| compound | symmetry | case | theory | remark | result |
|---|---|---|---|---|---|
| famatinite Cu3SbS4 | #121 | Si(S), 1 in 16 | PBEsol | - | density of states within about 0.4 eV of the Fermi level 0.362 states/eV per atom |
| In2Al | #70 | - | HSE06 | doubtful | density of states within about 0.4 eV of the Fermi level 0.355 states/eV per atom |
| SrIrO3 | #186 | - | PBEsol | - | density of states within about 0.4 eV of the Fermi level 0.432 states/eV per atom |
| Ti8Fe6IrRh | I4/mmm | - | r2SCAN | doubtful | density of states within about 0.4 eV of the Fermi level 0.560 states/eV per atom; spin polarisation near the Fermi level 17.27 %; largest spin moment on one atom 1.459 μB; energy of mixing from Ti4Fe3Rh and Ti4Fe3Ir in the P4/mmm structure -1.979 meV/atom |
| IrCuZn6 | #25 | - | r2SCAN | - | density of states within about 0.4 eV of the Fermi level 0.280 states/eV per atom |
| URuSb | #189 | - | LDA | - | density of states within about 0.4 eV of the Fermi level 2.034 states/eV per atom; spin polarisation near the Fermi level 67.14 %; largest spin moment on one atom 1.803 μB |
| NbRh | #123 | Pd(Rh), 25% Pd | TPSS | - | density of states within about 0.4 eV of the Fermi level 0.828 states/eV per atom |
| Sc8InS4 | #87 | V(S)^{0}, 26-atom cell | PBEsol | - | density of states within about 0.4 eV of the Fermi level 0.785 states/eV per atom |
| Hf4Sb2AsP | P-3m1 | neutral As interstitial, 32-atom cell | HISS | - | density of states within about 0.4 eV of the Fermi level 0.269 states/eV per atom |
| Hf3C2Si | #194 | Ge(Si), 25% Ge | PBEsol | - | density of states within about 0.4 eV of the Fermi level 0.252 states/eV per atom |
| CrCo4 | C2/m | neutral H interstitial, 30-atom cell | r2SCAN+rVV10 | doubtful: the cells may be in different spin or electronic states, so their differences needn't come from the stated change | density of states within about 0.4 eV of the Fermi level 0.933 states/eV per atom; spin polarisation near the Fermi level -53.58 %; net spin moment of the cell 33.47 μB; largest spin moment on one atom 2.761 μB |
| Ni2Ge | #194 | - | r2SCAN+rVV10 | - | density of states within about 0.4 eV of the Fermi level 0.540 states/eV per atom |
| Ca5TaN4F2 | #38 | V(N)^{0} (4-fold site), 36-atom cell | HSE06 | - | density of states within about 0.4 eV of the Fermi level 0.072 states/eV per atom |
| Fe13Ge3 | #221 | Pd(Fe) (site 4 of 4), 7.69% Pd | BLYP | - | density of states within about 0.4 eV of the Fermi level 0.791 states/eV per atom; spin polarisation near the Fermi level -29.30 %; net spin moment of the cell 27.22 μB; largest spin moment on one atom 2.639 μB |
| L12 PtCu3 | - | Zr(Pt), 1 in 8 | PBEsol | - | density of states within about 0.4 eV of the Fermi level 0.432 states/eV per atom |
| Ta4V5WC5 | P3m1 | - | r2SCAN+SOC | - | density of states within about 0.4 eV of the Fermi level 0.402 states/eV per atom |
| Sc6Ru5Fe | #12 | Ni(Ru) (site 1 of 3), 1 in 10 | PBEsol | - | density of states within about 0.4 eV of the Fermi level 0.889 states/eV per atom; spin polarisation near the Fermi level -31.84 %; net spin moment of the cell 3.555 μB; largest spin moment on one atom 1.735 μB |
| Ti4P3 | #220 | S(P), 1 in 12 | mBEEF | - | density of states within about 0.4 eV of the Fermi level 0.689 states/eV per atom |
| Ca2Pt3Cu | #166 | Cu(Ca)^{0}, 24-atom cell | HSE06 | - | density of states within about 0.4 eV of the Fermi level 0.345 states/eV per atom |
| NbMo2ReS8 | #25 | - | GFN1-xTB (tight binding) | doubtful: it relaxed to a cell whose proportions differ from the given one's by over 8% | density of states within about 0.4 eV of the Fermi level 0.534 states/eV per atom |
| Ru2PdNiSiGe3 | Cm | - | r2SCAN | - | density of states within about 0.4 eV of the Fermi level 0.329 states/eV per atom; energy of mixing from Ru2PdNiGe4 and Ru2PdNiSi4 in the Pm structure 6.270 meV/atom |
| VCrPd14 | P4/mmm | neutral Pd vacancy (site 3 of 5), 32-atom cell | HSE06 | - | density of states within about 0.4 eV of the Fermi level 0.606 states/eV per atom; spin polarisation near the Fermi level 47.52 %; largest spin moment on one atom 3.672 μB |
| WHg2TlF6 | #71 | - | PBEsol | - | density of states within about 0.4 eV of the Fermi level 0.830 states/eV per atom |
| Ta2W3Mo3 | Pmm2 | Nb substituting for Mo (next to 4 Mo, 2 Ta and 2 W), 1 in 12 | vdW-DF3-opt1 | - | density of states within about 0.4 eV of the Fermi level 0.490 states/eV per atom |
| Sc2Te | I4/mmm | Y substituting for Sc (5-fold site), 1 in 20 | r2SCAN | - | density of states within about 0.4 eV of the Fermi level 0.850 states/eV per atom |
| TaPdNiTe3 | P21/m | - | HSE06+D3(BJ) | - | density of states within about 0.4 eV of the Fermi level 0.295 states/eV per atom |
| Pd5PtCu4 | P2/m | - | HSE06 | doubtful: the k-mesh, or the interpolation on it, may be too coarse | density of states within about 0.4 eV of the Fermi level 0.614 states/eV per atom |
| ordered SrAg2Sn0.5Ge1.5 | #21 | - | r2SCAN | - | density of states within about 0.4 eV of the Fermi level 0.395 states/eV per atom |
| LaYRu4 | #216 | - | HSE06 | - | density of states within about 0.4 eV of the Fermi level 0.670 states/eV per atom |
| CoSn2 | #140 | - | r2SCAN | - | density of states within about 0.4 eV of the Fermi level 0.486 states/eV per atom |
| LaAu4ZnAl2 | #166 | - | optB88-vdW | - | density of states within about 0.4 eV of the Fermi level 0.396 states/eV per atom |
| Zr3Pd4P4 | #71 | Te(P) (8-fold site), 1 in 12 | optB88-vdW | - | density of states within about 0.4 eV of the Fermi level 0.408 states/eV per atom |